Simulation summary

GaZnCuSr (No. 160) / hybrid DFT (HSE06) (remark: doubtful: it includes the strain energy of another functional's geometry) / formation energy -0.3 eV/atom
YCoAl2 (Cmcm) / DFT-PBEsol (remark: without LO-TO splitting) / highest zone-center phonon 347 cm-1
SrIrNiZn (R3m) / HISS+SOC / density of states within about 0.2 eV of the Fermi level 0.366 states/eV per atom / mean Fermi velocity 5.908 10⁵ m/s
hcp Ar (No. 194), at 4 GPa / r2SCAN+D3(BJ) / volume 26 Å³/atom
Ag3Cd2BiO6 (C2/m), -1% biaxial strain in the (010) plane / HSE12 / energy relative to the unstrained cell 2.216 meV/atom / mean in-plane stress, positive in tension -2.291 GPa
AlInN$_2$ (No. 156) / ωB97X / theoretical smallest direct gap 6.984 eV [experiment: Al0.5In0.5N (alloy, wurtzite, P63mc): optical gap 2.56 eV (film, sputtered on sapphire, degenerate n-type 10^20-10^21 cm-3, Burstein-Moss shifted)]
AlIn$_2$YN$_4$ (No. 25) / PET-OMAD-S (machine-learned potential) / elastic Debye temperature 390.4 K
Zn$_3$Hg$_2$S$_3$Se$_2$ (No. 160) / DFT-PBEsol / shear modulus (Hill average) 22.30 GPa / Young's modulus (Hill average) 59.80 GPa / elastic constant C11 87.33 GPa / elastic constant C12 46.20 GPa / elastic constant C13 44.80 GPa / elastic constant C33 122.7 GPa
Zn$_2$SiO$_4$ (No. 121), uniaxial strain ε = +0.5% along [001] / LAK / theoretical band gap 3.4 eV [experiment: unstrained Zn2SiO4 (willemite, R-3): band gap 5.4 eV]
NbCs$_3$O$_4$ (No. 44) / hybrid DFT (HSE06) / theoretical band gap 5.0 eV
Na2TlInBr4 (P2/m), +3% uniaxial strain along [100], other dimensions held / MACE-MPA-0 (machine-learned potential) / energy relative to the unstrained cell 2.165 meV/atom / uniaxial stress, positive in tension 0.679 GPa
AlAgP$_2$Se$_5$S (No. 1) / BEEF-vdW / theoretical band gap 1.3 eV